{"compound": "methylated amorphous SiO2 with 2.8 Si-CH3/nm² and 1.4 OH/nm² (model of SiOCH)", "system": "full inhibitor layer of aniline (bound by aniline → C6H6N* + H*, opening a bond of the surface), 1.45 nm² cell, 4.1 molecules per nm²", "method": "optB88-vdW//r²SCAN+rVV10", "remark": "r2SCAN+rVV10 missed its lab check on layers' densities and losses; one patch of a glass that a learned potential made; sensitive to the site; the slab may have a lower form; this layer may not form", "mean reaction energy per molecule [eV]": -0.61}
{"compound": "a-HfO2 with a surface OH coverage of 6.7 per nm²", "system": "full inhibitor layer of butyl(dimethylamino)dimethylsilane (bound by SiMe2(nBu)(NMe2) + H* → SiC6H15* + C2H7N), 1.19 nm² cell, 2.5 molecules per nm²", "method": "ωB97M-V//r²SCAN+rVV10", "remark": "r2SCAN+rVV10 missed its lab check on layers' densities and losses; one patch of a glass that a learned potential made", "mean reaction energy per molecule [eV]": -1.27, "reaction energy of re-inserting the least stable molecule into the layer [eV]": -1.07}
{"compound": "(0001) surface of β-Si3N4 with 6.0 OH and 6.0 NH groups per square nanometre", "system": "full inhibitor layer of bis(dimethylamino)dimethylsilane (bound by SiMe2(NMe2)2 + H* → SiC4H12N* + C2H7N), 1.50 nm² cell, 2.0 molecules per nm²", "method": "optB88-vdW//r²SCAN+rVV10", "remark": "r2SCAN+rVV10 missed its lab check on layers' densities and losses; the slab has a lower form", "mean reaction energy per molecule [eV]": -1.28, "reaction energy of re-inserting the least stable molecule into the layer [eV]": -1.48}
{"compound": "bare TiN(100)", "system": "full inhibitor layer of 1-octanethiol (bound by OctSH → C8H17S* + ½ H2), 1.78 nm² cell, 5.6 molecules per nm²", "method": "r²SCAN+rVV10", "remark": "this method missed its lab check on layers' densities and losses; the layer may not be full", "mean reaction energy per molecule [eV]": -1.81, "reaction energy of re-inserting the least stable molecule into the layer [eV]": -1.98}
{"compound": "clean (110) facet of Mo", "system": "full inhibitor layer of 3-hexyne (bound by hexyne → C6H9* + ½ H2), 1.54 nm² cell, 3.3 molecules per nm²", "method": "optB88-vdW//r²SCAN+rVV10", "remark": "r2SCAN+rVV10 missed its lab check on layers' densities and losses", "mean reaction energy per molecule [eV]": -2.96, "reaction energy of re-inserting the least stable molecule into the layer [eV]": -2.31}
{"compound": "clean (110) facet of W", "system": "full inhibitor layer of benzaldehyde (bound by benzaldehyde → C7H5O* + ½ H2), 1.48 nm² cell, 2.0 molecules per nm²", "method": "r²SCAN+rVV10", "remark": "this method missed its lab check on layers' densities and losses", "mean reaction energy per molecule [eV]": -3.93, "reaction energy of re-inserting the least stable molecule into the layer [eV]": -3.81}
{"compound": "bare Cu(111)", "system": "full inhibitor layer of benzoic acid (bound by PhCOOH → C7H5O2* + ½ H2), 1.48 nm² cell, 5.4 molecules per nm²", "method": "r²SCAN+rVV10", "remark": "this method missed its lab check on layers' densities and losses", "mean reaction energy per molecule [eV]": -1.13, "reaction energy of re-inserting the least stable molecule into the layer [eV]": -0.73}